Al6AsP2Sb3 in Cm
functional: HSE06@PBE
theoretical E_gap: 0.98 eV

chalcopyrite InLiTe2
functional: revPBE+D3(BJ)
theoretical E_gap: 1.48 eV
experiment: band gap 1.5 eV (tetragonal, direct)